Relaxed structures from a DFT study of Ni on Ga's site in GaAlAs2 (P-4m2)

They can include metastable forms and reference structures, such as a clean host or a free molecule. Learned potentials proposed many of the starting structures, and made any amorphous part.

A periodic cell (Al12As24Ga11Ni, charge -1, atomic moments summing to 1.6 μB), relaxed in r2SCAN with forces of up to 0.15 eV/Å left:
48
Lattice="-4.0142 -8.0284 -5.6691 4.0142 -8.0284 5.6691 -8.0284 4.0142 5.6691" pbc="T T T"
Al -5.979 -6.032 -2.88
Al -2.031 -6.025 -2.87
As -5.99 -4.022 -1.45
As -2.014 -12.041 -1.435
As -6.02 -8.031 -1.437
As -2.009 -8.033 -1.44
As -1.99 -4.017 -1.441
Ga -0.017 -12.098 0.021
Ga -8.014 -8.037 0.014
Ga -4.013 -8.035 -0.009
Ga -0.009 -8.031 -0.011
Ga -7.997 -4.019 -0.026
Ga -3.994 -4.006 -0.015
Ga 0.01 -3.963 0.017
As 0.014 -14.174 1.345
As 0.021 -1.892 1.344
As -4.028 -10.043 1.422
As -0.005 -10.045 1.415
As -8.012 -6.021 1.423
As -4.013 -6.021 1.411
As -0.002 -6.013 1.411
As -8.012 -2.014 1.425
As -4.012 -2 1.41
Al -2.012 -10.033 2.827
Al -10.058 -6.023 2.798
Al -6.014 -6.028 2.839
Al -2.009 -6.02 2.827
Al -6.008 -2.004 2.838
Al -1.964 -1.995 2.787
Al -6.017 -10.074 2.883
Al 1.988 -10.001 2.862
Al 1.985 -6.051 2.861
As -2.048 -8.025 4.241
As -6.016 -4.016 4.247
As -2.009 -4.003 4.225
As -6.041 -12.044 4.347
As -6.033 -8.03 4.256
As 1.999 -8.024 4.306
As -6.008 -0.002 4.253
Ga -0.032 -8.017 5.646
Ga -4.034 -8.021 5.692
Ga -4.005 -4.011 5.68
Ga -0.004 -4.02 5.661
As -4.014 -6.009 7.119
As -0.01 -6.016 7.098
As -4.014 -2.017 7.119
Al -1.998 -5.985 8.551
Ni -4.041 -4.017 11.234

A periodic cell (Al12As24Ga11Ni, charge +1), relaxed in r2SCAN:
48
Lattice="-4.0142 -8.0284 -5.6691 4.0142 -8.0284 5.6691 -8.0284 4.0142 5.6691" pbc="T T T"
Al -6.021 -6.066 -2.904
As -5.961 -4.039 -1.48
As -2.001 -4.043 -1.47
As -2.049 -12.014 -1.431
As -6.018 -8.042 -1.44
As -2.023 -8.043 -1.427
Ga -7.996 -8.05 0.029
Ga -4.027 -8.037 0
Ga -7.923 -4.039 -0.019
Ga -3.988 -4.029 -0.032
As -0.015 -14.185 1.277
As 0.012 -1.889 1.273
As -7.986 -6.033 1.427
As -4.009 -6.024 1.406
As 0.009 -6.02 1.43
As -7.992 -2.024 1.421
As -4.026 -2.015 1.387
As -4.047 -10.045 1.451
As -0.006 -10.023 1.456
Al -2.03 -10.027 2.837
Al -10.041 -5.991 2.76
Al -5.994 -6.023 2.84
Al -2.014 -6.008 2.818
Al -10.046 -2.064 2.753
Al -5.997 -2.025 2.836
Al -1.993 -1.973 2.755
Al -6.036 -10.051 2.915
Al 2.01 -10 2.881
Al 2.004 -6.03 2.88
As -2.067 -8.009 4.242
As -2.004 -3.986 4.204
As -6.014 -8.015 4.284
As -6.004 -4.021 4.256
As -5.977 -0.019 4.256
As -6.022 -12.046 4.447
As 2 -8.009 4.432
Ga -8.05 -8.015 5.633
Ga -8.026 -4.017 5.637
Ga -8.009 -0.001 5.61
Ga -4.024 -8.014 5.718
Ga -0.099 -8.017 5.668
Ga -3.993 -3.997 5.672
Ga -0.035 -3.995 5.67
As -4.013 -5.986 7.132
As -0.05 -5.996 7.105
As -4.008 -2.031 7.144
Al -2.029 -6.002 8.573
Ni -4.017 -4.016 11.206

A periodic cell (Al12As24Ga11Ni, charge +1, atomic moments summing to 1.5 μB), relaxed in r2SCAN:
48
Lattice="-4.0142 -8.0284 -5.6691 4.0142 -8.0284 5.6691 -8.0284 4.0142 5.6691" pbc="T T T"
Ni -4.009 -8.027 -5.636
Al -6.027 -6.035 -2.849
As -2.014 -12.046 -1.428
As -6.025 -8.03 -1.417
As -2.014 -8.032 -1.412
As -6.034 -4.017 -1.429
As -2.029 -4.012 -1.438
Ga -4.014 -12.038 -0.003
Ga -4.023 -8.031 0.005
Ga -8.057 -4.028 -0.014
Ga -4.027 -4.019 -0.007
As -0.011 -14.122 1.379
As -4.024 -10.044 1.433
As 0.009 -10.039 1.44
As -8.027 -6.025 1.424
As -4.012 -6.024 1.42
As 0.012 -6.018 1.426
As -8.024 -2.009 1.414
As -4.017 -2.008 1.416
As -0.003 -1.938 1.372
Al -6.035 -10.053 2.842
Al -2.011 -10.039 2.828
Al -10.041 -6.008 2.813
Al -6.017 -6.019 2.824
Al -2.002 -6.016 2.822
Al -10.039 -2.029 2.806
Al -6.021 -2.012 2.821
Al -2.005 -1.993 2.815
As -6.007 -8.033 4.243
As -1.987 -8.025 4.238
As -6.016 -4.015 4.24
As -1.992 -4.01 4.23
As -6.02 0.003 4.238
As -6.133 -12.043 4.329
As 2.113 -8.024 4.335
Ga -8.019 -8.039 5.635
Ga -8.022 -4.016 5.645
Ga -4.001 -4.007 5.649
Ga -8.033 0.012 5.626
Ga -3.995 -8.03 5.66
Ga 0.024 -8.03 5.665
Ga -4.018 0.002 5.666
As -4.009 -6.014 7.078
As -0.014 -6.012 7.097
As -4.012 -2.014 7.086
Al -5.998 -6.002 8.505
Al -2.024 -6.005 8.507
Al -6.002 -2.02 8.507

A periodic cell (Al12As24Ga11Ni, charge +3), relaxed in r2SCAN:
48
Lattice="-4.0142 -8.0284 -5.6691 4.0142 -8.0284 5.6691 -8.0284 4.0142 5.6691" pbc="T T T"
Ni -4.003 -8.029 -5.587
Al -6.048 -6.039 -2.846
As -2.021 -12.021 -1.4
As -6.002 -8.04 -1.43
As -2.022 -8.045 -1.413
As -6.051 -4.021 -1.423
As -2.041 -4.038 -1.441
Ga -4.027 -12.016 0.006
Ga -4.019 -8.036 0.012
Ga -8.056 -4.031 0.031
Ga -4.036 -4.036 -0.007
As -0.043 -14.099 1.315
As 0.011 -1.976 1.299
As -8.022 -6.049 1.412
As -4.007 -6.027 1.42
As 0.021 -6.037 1.446
As -8.035 -1.999 1.413
As -4.01 -2.012 1.404
As -4.033 -10.041 1.462
As 0.016 -10.009 1.473
Al -2.01 -10.039 2.841
Al -10.035 -6.009 2.794
Al -6.005 -6.019 2.819
Al -1.996 -6.012 2.824
Al -10.05 -2.058 2.786
Al -6.019 -2.035 2.804
Al -2.006 -1.993 2.792
Al -6.063 -10.02 2.851
As -1.962 -8.018 4.241
As -6.022 -4.018 4.234
As -1.983 -3.996 4.224
As -6.018 -0.02 4.228
As -5.999 -8.018 4.259
As -6.193 -12.052 4.355
As 2.175 -8.001 4.366
Ga -8.014 -7.97 5.627
Ga -8.016 -4.017 5.637
Ga -4.005 -3.993 5.628
Ga -8.034 -0.065 5.601
Ga -4.011 -0.012 5.635
Ga -3.975 -8.024 5.659
Ga 0.027 -8.013 5.718
As -4.012 -5.995 7.059
As -0.029 -5.98 7.114
As -4.007 -2.01 7.077
Al -5.969 -6.031 8.513
Al -2.063 -6.041 8.506
Al -5.979 -1.971 8.505

A periodic cell (Al12As24Ga11Ni, charge -3), relaxed in r2SCAN:
48
Lattice="-4.0142 -8.0284 -5.6691 4.0142 -8.0284 5.6691 -8.0284 4.0142 5.6691" pbc="T T T"
Al -2.08 -10.052 -2.867
Al -5.939 -5.992 -2.884
Al -2.08 -5.979 -2.862
As -2.008 -8.015 -1.453
As -1.998 -12.05 -1.424
As -6.018 -8.013 -1.448
As -6.009 -3.995 -1.427
As -1.982 -3.99 -1.418
Ga -8.086 -3.99 -0.07
Ga -8.019 -8.015 0.004
Ga -4.008 -8.021 -0.016
Ga -0.027 -8.016 0.007
Ga -3.996 -3.977 -0.008
Ga -0.024 -12.101 0.094
Ga 0 -3.93 0.086
As 0.014 -14.183 1.338
As 0.01 -1.856 1.339
As -4.026 -10.026 1.418
As 0.007 -10.02 1.428
As -8.045 -5.993 1.42
As -4.024 -6.007 1.42
As 0.003 -6.012 1.428
As -8.042 -2.003 1.432
As -3.999 -1.977 1.425
Al -2.007 -10.017 2.832
Al -6.043 -6.023 2.839
Al -2.01 -6.024 2.839
Al -6.018 -1.972 2.83
Al -1.927 -2.005 2.79
Al -6.015 -10.093 2.891
Al 1.997 -9.952 2.896
Al 1.993 -6.094 2.895
As -6.032 -3.997 4.244
As -2.017 -4.007 4.243
As -6.149 -12.033 4.336
As -6.055 -8.026 4.256
As -2.03 -8.021 4.258
As 2.17 -8.025 4.344
As -6.028 0.023 4.259
Ga 0.081 -8.015 5.593
Ni -8.009 -12.034 5.666
Ga -4.043 -8.014 5.684
Ga -4.018 -4.012 5.693
Ga 0.01 -4.031 5.67
As -4.013 -6.013 7.125
As 0.015 -6.033 7.096
As -4.017 -1.997 7.114
Al -1.976 -5.942 8.553

A periodic cell (Al12As24Ga11Ni, charge -2, atomic moments summing to 0.9 μB), relaxed in r2SCAN with forces of up to 0.13 eV/Å left:
48
Lattice="-4.0142 -8.0284 -5.6691 4.0142 -8.0284 5.6691 -8.0284 4.0142 5.6691" pbc="T T T"
Al -2.054 -10.051 -2.857
Al -5.965 -6.014 -2.867
Al -2.052 -6.006 -2.858
As -2.004 -12.062 -1.438
As -6.028 -8.024 -1.43
As -2.002 -8.028 -1.442
As -6.007 -4.011 -1.43
As -1.995 -3.999 -1.432
Ga -8.062 -4.01 -0.056
Ga -0.016 -12.133 0.041
Ga -8.028 -8.028 0.009
Ga -4.009 -8.028 -0.014
Ga -0.014 -8.031 -0.002
Ga -4 -3.989 -0.006
Ga -0.003 -3.93 0.043
As 0.007 -14.196 1.369
As 0.007 -10.055 1.409
As -4.014 -10.038 1.407
As -8.039 -6.009 1.421
As -4.019 -6.016 1.416
As -0.001 -6.007 1.409
As -8.034 -2.015 1.424
As -4.006 -1.988 1.423
As 0.005 -1.87 1.377
Al -2.001 -10.037 2.824
Al -6.036 -6.031 2.835
Al -2.006 -6.026 2.829
Al -6.02 -1.988 2.832
Al -1.956 -2.004 2.809
Al -6.006 -10.096 2.857
Al 1.997 -9.979 2.861
Al 1.99 -6.084 2.86
As -6.04 -8.045 4.24
As -2.023 -8.032 4.241
As -6.026 -4.011 4.239
As -2.014 -4.015 4.238
As -6.025 0.019 4.248
As -6.098 -12.041 4.305
As 2.095 -8.03 4.305
Ga 0.045 -8.024 5.611
Ga -4.033 -8.033 5.671
Ga -4.014 -4.021 5.679
Ga 0.009 -4.037 5.662
As -4.012 -6.026 7.104
As 0.012 -6.036 7.091
As -4.016 -2.014 7.103
Al -1.982 -5.962 8.526
Ni -4.011 -4.023 11.287

A periodic cell (Al12As24Ga11Ni, atomic moments summing to 0.9 μB), relaxed in r2SCAN with forces of up to 0.17 eV/Å left:
48
Lattice="-4.0142 -8.0284 -5.6691 4.0142 -8.0284 5.6691 -8.0284 4.0142 5.6691" pbc="T T T"
Al -6.005 -6.052 -2.871
As -5.988 -4.025 -1.455
As -2.026 -12.046 -1.442
As -6.03 -8.033 -1.414
As -2.007 -8.033 -1.416
As -2.003 -4.01 -1.446
Ga -8.019 -8.039 0.03
Ga -4.019 -8.034 0.002
Ga -7.992 -4.028 -0.031
Ga -4.001 -4.009 -0.016
As 0.007 -14.197 1.361
As -0.003 -10.056 1.419
As -4.031 -10.048 1.426
As -8.007 -6.019 1.43
As -4.014 -6.019 1.412
As -0.003 -6.001 1.412
As -8.004 -2.015 1.422
As -4.014 -1.998 1.409
As 0.021 -1.862 1.364
Al -2.015 -10.038 2.82
Al 1.999 -9.998 2.846
Al 1.989 -6.053 2.847
Al -10.038 -6.006 2.806
Al -6.011 -6.025 2.837
Al -2.012 -6.016 2.82
Al -10.039 -2.033 2.799
Al -6.006 -2.004 2.836
Al -1.982 -1.98 2.797
Al -6.022 -10.079 2.875
As -2.044 -8.025 4.234
As -6.011 -4.015 4.249
As -2 -4.003 4.218
As -6.022 -8.037 4.254
As 2.011 -8.019 4.333
As -6.002 0.007 4.257
As -6.059 -12.042 4.379
Ga -8.042 -8.09 5.644
Ga -0.04 -8.02 5.641
Ga -4.024 -8.024 5.685
Ga -8.026 -4.015 5.652
Ga -3.997 -4.009 5.666
Ga -0.007 -4.016 5.66
Ga -8.02 0.062 5.65
As -4.009 -6.006 7.111
As -0.019 -6.014 7.097
As -4.014 -2.027 7.12
Al -2.006 -5.982 8.543
Ni -4.044 -4.017 11.244

A periodic cell (Al12As24Ga11Ni, atomic moments summing to 2.2 μB), relaxed in r2SCAN:
48
Lattice="-4.0142 -8.0284 -5.6691 4.0142 -8.0284 5.6691 -8.0284 4.0142 5.6691" pbc="T T T"
Ni -4.011 -8.026 -5.635
Al -6.014 -6.024 -2.854
As -2.01 -12.039 -1.428
As -6.018 -8.03 -1.434
As -2.015 -8.032 -1.43
As -6.034 -4.016 -1.432
As -2.018 -4.019 -1.437
Ga -4.013 -12.04 0
Ga -4.018 -8.032 0
Ga -8.061 -4.023 -0.013
Ga -4.023 -4.016 -0.007
As -0.008 -14.099 1.365
As -4.022 -10.04 1.43
As 0.011 -10.033 1.435
As -8.028 -6.027 1.415
As -4.011 -6.024 1.417
As 0.013 -6.028 1.427
As -8.028 -2.011 1.413
As -4.014 -2.01 1.415
As -0.002 -1.961 1.359
Al -2.007 -10.035 2.833
Al -10.051 -6.018 2.808
Al -6.019 -6.02 2.826
Al -2.001 -6.02 2.828
Al -10.051 -2.016 2.806
Al -6.021 -2.01 2.823
Al -1.993 -2.003 2.81
Al -6.033 -10.052 2.852
As -6.011 -8.027 4.239
As -1.992 -8.026 4.24
As -6.019 -4.014 4.237
As -1.998 -4.01 4.231
As -6.022 -0.003 4.234
As -6.122 -12.042 4.309
As 2.103 -8.026 4.32
Ga -8.02 -8.031 5.658
Ga -4.002 -8.027 5.668
Ga 0.026 -8.027 5.67
Ga -8.028 -4.018 5.653
Ga -4.007 -4.009 5.66
Ga -8.029 0 5.654
Ga -4.013 -0.002 5.659
As -4.012 -6.015 7.082
As -0.011 -6.013 7.097
As -4.012 -2.009 7.085
Al -6.003 -6.002 8.521
Al -2.022 -6.004 8.519
Al -6.004 -2.022 8.521

A periodic cell (Al12As24Ga11Ni, charge +2, atomic moments summing to 0.8 μB), relaxed in r2SCAN:
48
Lattice="-4.0142 -8.0284 -5.6691 4.0142 -8.0284 5.6691 -8.0284 4.0142 5.6691" pbc="T T T"
Ni -4.009 -8.032 -5.632
Al -6.037 -6.051 -2.874
As -2.026 -4.036 -1.455
As -2.033 -12.022 -1.417
As -6.012 -8.044 -1.437
As -2.025 -8.044 -1.422
As -6.014 -4.028 -1.449
Ga -4.035 -12.016 0.006
Ga -4.025 -8.033 0.004
Ga -8.01 -4.035 -0.004
Ga -4.019 -4.038 -0.022
As -0.016 -14.106 1.313
As 0.004 -1.972 1.3
As -8.006 -6.039 1.419
As -4.006 -6.027 1.415
As 0.018 -6.04 1.441
As -8.011 -2.01 1.411
As -4.018 -2.019 1.392
As -4.036 -10.039 1.456
As 0.002 -10.014 1.464
Al -2.021 -10.028 2.842
Al -10.037 -6.002 2.778
Al -6.001 -6.016 2.825
Al -2.004 -6.011 2.821
Al -10.037 -2.055 2.774
Al -6.008 -2.03 2.814
Al -2.007 -1.991 2.778
Al -6.047 -10.029 2.876
As -2.006 -8.012 4.249
As -6.014 -4.018 4.243
As -1.991 -3.997 4.219
As -6.005 -0.021 4.238
As -6.003 -8.013 4.268
As -6.12 -12.04 4.391
As 2.103 -8.01 4.394
Ga -8.029 -7.978 5.623
Ga -8.022 -4.019 5.633
Ga -4.001 -3.996 5.647
Ga -8.029 -0.053 5.603
Ga -3.998 -8.016 5.685
Ga -0.021 -8.02 5.688
Ga -4.003 -0.008 5.661
As -4.011 -5.989 7.096
As -0.038 -5.991 7.108
As -4.004 -2.018 7.102
Al -5.996 -6.006 8.525
Al -2.045 -6.019 8.538
Al -5.996 -1.997 8.523

A periodic cell (Al24As48Ga23Ni, charge +1, atomic moments summing to 1.5 μB), relaxed in r2SCAN:
96
Lattice="8.0284 0 -11.3381 4.0142 12.0426 -5.6691 8.0284 4.0142 11.3381" pbc="T T T"
As 10.049 8.05 -12.784
As 10.042 12.052 -12.764
As 14.05 12.051 -12.756
Ga 12.042 8.036 -11.349
Ga 12.042 12.044 -11.335
As 8.033 1.911 -9.995
As 8.03 6.012 -9.932
As 12.042 6.027 -9.927
As 8.024 10.041 -9.917
As 12.041 10.036 -9.921
As 16.067 14.055 -9.911
Al 10.018 1.993 -8.532
Al 10.035 6.013 -8.513
Al 10.034 10.03 -8.504
Al 14.048 10.03 -8.507
Al 14.053 14.046 -8.51
As 6.025 3.998 -7.1
As 10.024 4.002 -7.108
As 6.023 8.018 -7.091
As 10.037 8.02 -7.096
As 14.046 8.021 -7.097
As 10.024 12.039 -7.094
As 14.043 12.038 -7.097
As 5.952 12.018 -7.023
Ga 8.027 4.012 -5.675
Ga 12.036 4.003 -5.68
Ga 8.032 8.026 -5.675
Ga 12.045 8.022 -5.67
Ga 8.013 12.045 -5.664
Ga 12.037 12.043 -5.674
Ga 16.05 12.038 -5.68
As 8.028 6.02 -4.252
As 8.04 10.034 -4.254
As 12.041 10.034 -4.254
As 16.052 10.029 -4.252
As 4.041 10.108 -4.32
As 12.042 14.052 -4.257
As 16.058 14.051 -4.267
As 3.997 1.996 -4.236
As 8.025 2.011 -4.249
As 4.016 6.025 -4.248
As 12.047 6.008 -4.25
Al 6.028 10.062 -2.852
Al 14.048 14.051 -2.85
Al 18.065 14.091 -2.874
Al 6.016 2.005 -2.836
Al 6.025 6.023 -2.839
Al 10.038 6.016 -2.844
Al 14.053 6.002 -2.825
Al 10.041 10.035 -2.837
Al 14.044 10.035 -2.843
Al 18.056 10.046 -2.846
As 2.005 4.012 -1.419
As 6.026 4.012 -1.426
As 10.044 4.012 -1.431
As 14.14 4.003 -1.362
As 6.014 8.041 -1.44
As 10.033 8.024 -1.434
As 14.043 8.019 -1.43
As 10.033 12.044 -1.428
As 14.046 12.043 -1.433
Ga 4.02 4.019 -0.007
Ga 8.038 4.019 -0.004
Ga 12.06 4.022 -0.017
Ga 8.028 8.04 -0.017
Ga 12.031 8.034 -0.01
Ga 16.041 8.014 -0.013
Ga 8.035 12.046 0.002
Ga 12.037 12.04 -0.01
Ga 16.044 12.054 -0.016
As 4.014 2.013 1.415
As 8.03 6.032 1.408
As 12.046 6.024 1.405
As 8.027 10.04 1.418
As 12.043 10.037 1.416
As 12.044 14.05 1.41
Al 6.023 2.007 2.826
Al 6.023 6.018 2.823
Al 10.036 6.021 2.822
Al 14.056 6.015 2.804
Al 10.034 10.032 2.828
Al 14.046 10.031 2.827
Al 14.029 14.049 2.843
Al 10.05 14.062 2.843
As 6.016 4.013 4.238
As 10.036 4.013 4.233
As 10.03 8.022 4.242
As 10.031 12.04 4.242
Ga 8.023 4.01 5.653
Ga 12.031 4.014 5.662
Ga 8.018 8.027 5.662
Ga 12.026 8.031 5.662
Ga 12.034 12.064 5.656
Ni 12.045 16.052 5.657
As 8.021 6.011 7.082
Al 9.995 6.015 8.523

A periodic cell (Al24As48Ga23Ni, charge +2, atomic moments summing to 0.8 μB), relaxed in r2SCAN:
96
Lattice="8.0284 0 -11.3381 4.0142 12.0426 -5.6691 8.0284 4.0142 11.3381" pbc="T T T"
As 10.051 8.044 -12.785
As 10.038 12.048 -12.768
As 14.04 12.049 -12.757
Ga 12.04 8.034 -11.352
Ga 12.033 12.039 -11.335
As 7.995 1.908 -10.022
As 8.027 6.013 -9.933
As 12.041 6.027 -9.932
As 8.03 10.037 -9.922
As 12.043 10.032 -9.927
As 16.071 14.064 -9.905
Al 10.014 1.979 -8.54
Al 10.036 6.014 -8.52
Al 10.039 10.024 -8.511
Al 14.043 10.026 -8.508
Al 14.055 14.042 -8.509
As 6.019 3.999 -7.097
As 10.012 3.998 -7.116
As 6.026 8.015 -7.091
As 10.045 8.014 -7.094
As 14.043 8.018 -7.098
As 10.012 12.034 -7.104
As 14.034 12.034 -7.1
As 5.916 12.011 -7.045
Ga 8.025 4.007 -5.678
Ga 12.039 3.998 -5.688
Ga 8.039 8.012 -5.681
Ga 12.053 8.024 -5.664
Ni 4.026 12.037 -5.675
Ga 8.007 12.04 -5.661
Ga 12.027 12.042 -5.676
Ga 16.038 12.035 -5.679
As 8.026 2.007 -4.252
As 8.03 6.012 -4.254
As 8.027 10.026 -4.265
As 12.037 10.036 -4.253
As 4.017 10.11 -4.348
As 12.036 14.049 -4.261
As 16.05 14.043 -4.261
As 3.994 1.993 -4.24
As 4.013 6.018 -4.245
As 12.049 5.998 -4.243
As 16.047 10.03 -4.25
Al 6.025 10.061 -2.857
Al 18.055 14.086 -2.868
Al 6.013 2.001 -2.844
Al 6.023 6.013 -2.843
Al 10.038 6.013 -2.841
Al 14.074 6.024 -2.822
Al 10.036 10.034 -2.841
Al 14.039 10.047 -2.844
Al 18.05 10.044 -2.847
Al 14.036 14.054 -2.846
As 6.005 8.036 -1.451
As 2.006 4.008 -1.418
As 6.035 4.004 -1.43
As 10.057 4.008 -1.429
As 14.152 4.007 -1.35
As 10.026 8.025 -1.439
As 14.035 8.032 -1.428
As 10.023 12.045 -1.434
As 14.041 12.048 -1.429
Ga 4.027 4.024 -0.013
Ga 8.039 4.018 0.001
Ga 12.06 4.023 0.019
Ga 8.021 8.039 -0.024
Ga 12.021 8.04 -0.013
Ga 16.04 8.028 -0.023
Ga 8.041 12.043 0.006
Ga 12.033 12.035 -0.014
Ga 16.044 12.056 -0.021
As 3.998 2.012 1.405
As 8.022 6.033 1.404
As 12.033 6.033 1.413
As 8.021 10.035 1.414
As 12.034 10.036 1.417
As 12.047 14.049 1.4
Al 6.019 2.007 2.82
Al 6.016 6.02 2.821
Al 10.018 6.023 2.827
Al 14.038 6.016 2.814
Al 10.025 10.026 2.827
Al 14.041 10.03 2.823
Al 10.076 14.04 2.847
Al 14.032 14.036 2.83
As 6.009 4.012 4.231
As 10.032 4.013 4.238
As 10.023 8.02 4.244
As 10.024 12.031 4.248
Ga 8.015 4.013 5.649
Ga 12.026 4.014 5.662
Ga 8.011 8.037 5.658
Ga 12.016 8.028 5.661
Ga 12.036 12.042 5.651
As 8.021 6.016 7.071
Al 9.99 6.023 8.513

A periodic cell (Al24As48Ga23Ni, charge -1, atomic moments summing to 1.6 μB), relaxed in r2SCAN:
96
Lattice="8.0284 0 -11.3381 4.0142 12.0426 -5.6691 8.0284 4.0142 11.3381" pbc="T T T"
Al 10.082 10.05 -14.217
As 10.035 8.046 -12.774
As 10.032 12.042 -12.773
As 14.049 12.041 -12.771
Ga 12.041 8.03 -11.35
Ga 12.038 12.041 -11.353
Ga 8.027 3.957 -11.302
Ga 8.031 8.03 -11.335
Ga 8.037 12.044 -11.337
As 8.048 1.896 -9.974
As 8.025 6.011 -9.922
As 12.042 6.023 -9.919
As 8.024 10.039 -9.908
As 12.049 10.035 -9.921
As 16.047 14.047 -9.924
Al 6.061 1.995 -8.546
Al 10.012 2 -8.535
Al 6.025 6.029 -8.498
Al 10.03 6.022 -8.509
Al 10.04 10.043 -8.509
Al 14.053 10.036 -8.498
Al 6.026 10.082 -8.46
As 6.022 4.004 -7.109
As 10.029 4.008 -7.106
As 6.015 8.038 -7.09
As 10.028 8.034 -7.099
As 14.055 8.029 -7.079
As 10.062 12.046 -7.088
As 14.068 12.048 -7.088
As 5.999 12.043 -6.994
Ga 4.02 4.016 -5.669
Ga 8.024 4.013 -5.682
Ga 12.025 4.016 -5.672
Ga 8.02 8.042 -5.671
Ga 12.031 8.029 -5.674
Ga 8.042 12.043 -5.685
Ga 12.062 12.045 -5.668
Ga 16.076 12.051 -5.661
Ga 4.022 8.085 -5.633
As 8.024 2.005 -4.257
As 4.013 6.033 -4.252
As 8.019 6.025 -4.258
As 12.029 6.029 -4.254
As 4.043 10.146 -4.307
As 4.005 2.007 -4.239
As 8.043 10.043 -4.24
As 12.046 10.035 -4.244
As 16.055 10.039 -4.235
As 12.046 14.054 -4.245
As 16.059 14.061 -4.245
Al 6.002 10.041 -2.864
Al 2.01 1.966 -2.788
Al 6.021 2.006 -2.838
Al 10.028 2.013 -2.839
Al 2.012 6.02 -2.827
Al 6.016 6.023 -2.836
Al 10.022 6.021 -2.84
Al 14.02 5.995 -2.814
Al 10.041 10.037 -2.824
Al 14.048 10.03 -2.818
Al 14.056 14.054 -2.83
As 1.994 4.011 -1.419
As 5.998 4.014 -1.422
As 10.003 4.018 -1.422
As 14.022 4.02 -1.394
As 6.022 8.037 -1.431
As 10.035 8.025 -1.416
As 14.054 8.02 -1.413
As 10.041 12.049 -1.41
As 14.045 12.047 -1.412
Ga 3.994 4.003 0.005
Ga 8.005 4.017 -0.006
Ga 12.023 4.018 -0.024
Ga 8.021 8.027 -0.001
Ga 12.046 8.025 0.006
Ga 8.016 12.045 -0.008
Ga 12.044 12.058 0.027
As 4.027 2 1.431
As 8.026 6.021 1.426
As 12.04 6.016 1.423
As 8.029 10.037 1.423
As 12.04 10.037 1.432
As 12.038 14.063 1.455
Al 6.026 2.015 2.844
Al 6.018 6.025 2.84
Al 10.039 6.026 2.839
Al 10.034 10.049 2.848
Al 10.009 14.086 2.856
As 6.022 4.022 4.262
As 10.035 4.019 4.255
As 10.032 8.034 4.256
As 10.049 12.059 4.254
Ga 8.031 4.019 5.69
Ga 8.033 8.019 5.696
As 8.023 6.014 7.125
Ni 7.981 4.013 11.236

A periodic cell (Al24As48Ga23Ni, atomic moments summing to 2.2 μB), relaxed in r2SCAN:
96
Lattice="8.0284 0 -11.3381 4.0142 12.0426 -5.6691 8.0284 4.0142 11.3381" pbc="T T T"
Al 10.053 10.047 -14.194
As 10.037 8.039 -12.77
As 10.032 12.039 -12.76
As 14.046 12.043 -12.758
Ga 8.029 3.993 -11.337
Ga 12.038 8.029 -11.343
Ga 8.026 12.04 -11.334
Ga 12.037 12.042 -11.338
As 8.023 1.94 -9.969
As 8.025 6.013 -9.915
As 12.041 6.021 -9.918
As 8.018 10.031 -9.911
As 12.04 10.033 -9.917
As 16.069 14.05 -9.907
Al 6.034 1.997 -8.516
Al 10.019 1.992 -8.525
Al 6.019 6.024 -8.501
Al 10.033 6.018 -8.505
Al 10.032 10.036 -8.505
Al 14.047 10.036 -8.505
Al 6.008 10.05 -8.486
As 6.027 4.01 -7.098
As 10.028 4.002 -7.104
As 6.021 8.032 -7.089
As 10.035 8.028 -7.092
As 14.047 8.028 -7.092
As 10.023 12.042 -7.091
As 14.046 12.045 -7.093
As 5.945 12.039 -7.035
Ga 8.028 4.011 -5.671
Ga 12.034 4.007 -5.67
Ga 8.028 8.027 -5.669
Ga 12.043 8.023 -5.665
Ga 8.002 12.042 -5.675
Ga 12.036 12.041 -5.671
Ga 16.052 12.04 -5.668
As 8.023 10.036 -4.251
As 4.015 10.102 -4.308
As 4.003 2.008 -4.242
As 8.028 2.007 -4.245
As 4.014 6.024 -4.25
As 8.027 6.018 -4.246
As 12.052 6.012 -4.241
As 12.04 10.033 -4.246
As 16.054 10.033 -4.244
As 12.041 14.046 -4.248
As 16.06 14.05 -4.249
Al 6.004 10.049 -2.855
Al 1.997 1.989 -2.814
Al 6.016 2.006 -2.837
Al 10.04 2.011 -2.835
Al 2.007 6.023 -2.835
Al 6.019 6.024 -2.834
Al 10.039 6.017 -2.837
Al 14.062 6.001 -2.814
Al 10.03 10.036 -2.836
Al 14.048 10.033 -2.83
Al 14.051 14.051 -2.837
As 2.007 4.013 -1.425
As 6.024 4.013 -1.424
As 10.046 4.014 -1.417
As 14.129 4.015 -1.359
As 6.013 8.039 -1.432
As 10.032 8.027 -1.426
As 14.049 8.022 -1.42
As 10.032 12.044 -1.421
As 14.046 12.044 -1.422
Ni 0.004 0.003 0.007
Ga 4.013 4.012 -0.002
Ga 8.032 4.013 0.003
Ga 12.07 4.014 -0.002
Ga 8.023 8.031 -0.007
Ga 12.039 8.027 -0.002
Ga 8.027 12.044 0.003
Ga 12.039 12.041 0.002
Ga 16.053 12.039 -0.005
As 4.013 2.005 1.418
As 8.03 6.024 1.419
As 12.048 6.021 1.42
As 8.029 10.035 1.424
As 12.04 10.034 1.422
As 12.042 14.052 1.42
Al 6.018 2.009 2.834
Al 6.02 6.021 2.832
Al 10.04 6.022 2.833
Al 10.036 10.039 2.839
Al 10.05 14.07 2.856
As 6.015 4.015 4.248
As 10.036 4.015 4.248
As 10.03 8.029 4.247
As 10.031 12.049 4.249
Ga 8.025 4.017 5.668
Ga 8.023 8.026 5.671
Ga 12.039 8.029 5.662
Ga 12.04 12.06 5.671
As 8.03 6.019 7.095
